Simulation summary

In3AlGa2P6 in P31m, +2% biaxial strain in the (0001) plane by PBE+D4 => electron effective mass m* 0.14 m_0
hcp osmium, +3% (11$\bar{2}$0) biaxial strain by r2SCAN meta-GGA (remark: without LO-TO splitting) => highest-frequency Γ mode without LO–TO splitting 173 cm⁻¹
As6SSe4Te4, sheet, on the lattice of Sb6SSe4Te4 by LAK (remark: doubtful: a control may not isolate what it is meant to, or may not be quite as described) => electron affinity 4.36 eV
trigonal Al$_4$Se$_3$S in P3m1, #156 by PET-MAD-S 1.6+D3(BJ) (machine-learned potential) => volume 24.1 Å³ per atom
tantalum niobium sulfide (TaNbS$_4$), 2D form by DFT (PBEsol) => mean density of states in a window of roughly ±0.2 eV centred on E$_F$ 0.740 states/eV per atom
hexagonal Pt$_3$Mn$_3$SbP$_2$ in P$\bar{6}$, #174 by DFT (PBE) => mass density 10.80 g/cm³, nearest-neighbor distance averaged over all atoms 2.494 Å, unit cell dimension a 6.584 Å, c-axis lattice parameter 3.825 Å, mean Pt-site bond distance (CN = 12) 2.831 Å
orthorhombic SnSi$_2$C$_3$ in Imm2, #44 by DFT (PBEsol) => ΔE$_f$ 0.12 eV atom⁻¹
orthorhombic MoW$_3$S$_4$Se$_4$ in Pmm2, #25 by GFN1-xTB (tight binding) => volume 18.0 Å³ per atom